DFT results

Q: What does HSE06 on r2SCAN geometries give for an O atom (bonded to 2 In and 1 Ga; 2.99 Å from the defect) at an O vacancy holding one H (charge +1; as H on metal; the missing O was bonded to 3 In; nearest metals In at 2.0 Å, In at 2.1 Å, In at 2.3 Å, Zn at 2.8 Å and Ga at 3.3 Å) in amorphous In-Ga-Zn oxide (In:Ga:Zn = 3:1:1) (remark: such values missed their lab check; a learned potential made the glass; includes a lasting rearrangement of the glass)?
A: The quadrupole coupling C_Q of ¹⁷O is 4.91 MHz.

Q: What does PBEsol ΔSCF on r2SCAN+rVV10 geometries give for a surface Hf atom (bonded to 4 O, and to O of the adsorbate; 0.9 Å below the adsorbate-free surface's top heavy atom) beside intact adsorbed H2O2 on bare monoclinic HfO2(001) (coverage 0.95 per nm²) (remark: its lab check passed, but had no case like this; the surface is metastable, as it has a lower form; its calibration, in a metal, may not carry over; at best metastable, as a reacted form is lower; a bond of the surface opens; less sure for a transition metal in a compound)?
A: The core-level Hf 4f7/2 binding energy (from the vacuum level of the adsorbate-free surface, calibrated to one measured line) is 22.00 eV.

Q: What does r2SCAN give for Au at the Cd position (Au_Cd) in zinc-blende cadmium sulphide [F-43m] (remark: the spin is unsure)?
A: The unpaired electrons (charge +2) is 1.

Task: estimate the PBEsol result for a 4-atom Nb cluster on bare β-Si3N4(0001) (lowest form found, unreacted with the surface) (remark: the same calculation in r2SCAN+rVV10 missed its lab check; an atom lies within the surface; rests on an intact structure that is metastable against reacting with the surface; the surface is metastable, as it has a lower form).
Answer: binding energy per atom against isolated adatoms (positive if bound) -0.14 eV and energy to detach one atom as an isolated adatom 0.65 eV

Q: What does LDA give for the polar Pca2₁ phase of HfO2 with 6.25 cat.% Ba and compensating vacancies on 3.12% of O sites (on a (001) polar-phase template at -2% epitaxial strain, in its own energetically favored orientation, one Hf30Ba2O62 quasirandom configuration) (remark: not checked against measurements)?
A: The shortest edge of the pseudocubic cell is 4.873 Å, the middle edge of the pseudocubic cell is 5.121 Å and the longest edge of the pseudocubic cell is 5.245 Å.

Q: What does PBEsol ΔSCF on r2SCAN+rVV10 geometries give for an N atom (in H6NSi2; bonded to 2 Si, and to Si of the surface) of reacted trisilylamine (split into SiH3 (on Ge) and H6NSi2 (on Si)) on clean p(2×2)-reconstructed Si0.5Ge0.5(100) surface with asymmetric dimers (surface coverage 0.82 nm⁻²) (remark: not checked against measurements; one random arrangement of the alloy; other products may be lower)?
A: The core-level N 1s binding-energy shift (relative to N bonded to 3 Si in gaseous SiH3(NSi2H6)) is -1.58 eV.

Task: estimate the r2SCAN result for an O atom (bonded to 3 In and 1 Zn; 2.45 Å from the defect) at interstitial H (charge -1; as H on metal; nearest metals Zn at 1.6 Å, Zn at 1.7 Å, In at 3.3 Å, Zn at 3.5 Å and In at 3.6 Å) in amorphous In-Zn oxide (In:Zn = 1:1) (remark: not checked against measurements; a learned potential made the glass; usually not the lowest form at this charge; without the cell's charged background, about 0.2 eV higher per unit of positive charge; with the core hole its sign may differ).
Answer: initial-state O 1s binding-energy shift (relative to its element's mean in the defect-free film) -0.23 eV and initial-state O 1s binding-energy shift (relative to the same atom without the defect) -0.14 eV

Task: estimate the PBEsol ΔSCF on r2SCAN+rVV10 geometries result for a Si atom (in Cl3Si; bonded to 3 Cl, and to Pt of the surface) of reacted SiHCl3 (split into Cl3Si (on Pt) and H (on Pt)) on adsorbate-free Pt(111) (surface coverage 0.94 nm⁻²) (remark: its lab check passed, but had no case like this; other products may be lower).
Answer: core-level Si 2p3/2 binding energy (from the Fermi level, calibrated to one measured line) 101.35 eV

Q: What does HISS give for an O vacancy near the interface of amorphous SiO2 on β-Ga2O3(-201) (3.8 Å into the β-Ga2O3 from interface 2, at a site bonded to 3 Ga) (remark: one site in one model; the same calculation in HSE06 missed its lab check)?
A: The transition level above valence band of β-Ga2O3 (+2/0) is 3.39 eV.

Task: estimate the r2SCAN-D4/SMD//B3LYP-D4 result for In–N bond cleavage in In(OH)F(H2O)-NHIn(OH)2(H2O) (a cluster model of InN) by F⁻ in aqueous solution (3 additional explicit water molecules, 1 M etchant, pathway in which the metal first binds the incoming group) (remark: this method missed its lab check; the change with temperature is unreliable; the metal has fewer neighbors than in many solids, so may react far more easily than its film; the metal may hold too few waters; ωB97M-V's barriers on metals are below measured ones; forms with a further bridge, which can be much lower, were left out).
Answer: log10 of the Eyring rate per bond in s⁻¹ (80 °C, 1 mol/L of etchant) 2.8

Task: estimate the r2SCAN with semicore states result for an O atom (bonded to 3 In at 2.06 to 2.14 Å) in amorphous indium gallium oxide with an atomic In:Ga ratio of 1:1 (no defects, quench #8) (remark: such values missed their lab check; a learned potential made the glass).
Answer: quadrupole coupling C_Q of ¹⁷O 6.02 MHz

Q: What does DD-RSH-CAM give for Ir at the B position (Ir_B) in cubic boron arsenide [F-43m] (remark: a charge may not be stable)?
A: The highest stable charge is 2 e.

Q: What does r2SCAN give for Mg/Mo co-doped tetragonal HfO2 (P42/nmc) with 6.25% Mg and 6.25% Mo on the cation sites (cell and ions relaxed to zero stress, single Hf28Mg2Mo2O64 SQS cell) (remark: the same calculation in r2SCAN+rVV10 missed its lab check; the tetragonal cell is distorted, and is tetragonal only on average)?
A: The energy relative to the polar Pca21 phase is 25.2 meV per formula unit.

Q: What does r2SCAN-D4//ωB97X-D3(BJ) give for the gas-phase conversion of Hf(CH3O)3(NH2) to Hf(CH3O)2(NH2)2 via protonolysis by NH3 with release of CH3OH (remark: the same calculation in ωB97M-V missed its lab check on activation energies; the saddle lies below the separated products)?
A: The activation enthalpy at 298 K (from separated reactants, singlet path) is 15.0 kJ/mol.

Q: What does r2SCAN-D4/SMD//B3LYP-D4 give for the Si–Si oxidation reaction between the HO2⁻ anion and the Si(SiH3)F2–SiH3 molecular cluster model of silicon in water (2 extra explicit H2O, [etchant] = 1 M, multistep oxidation, not the lowest path found) (remark: this method missed its lab check; rough, as a constrained structure stands in for a saddle)?
A: The Gibbs energy barrier at 25 °C (largest rise from the reactants or any minimum reached first) is 32.2 kJ/mol.

Task: estimate the r2SCAN with HSE06 band edges result for Ni on Al's site in GaAl3P4 [P-43m] (an ordered alloy) (remark: not converged with the cell's size; less sure for a partly filled d or f shell; a charge may not be stable; this method missed its lab check).
Answer: transition level above valence band (+1/0) 0.06 eV and transition level below conduction band (+1/0) 2.25 eV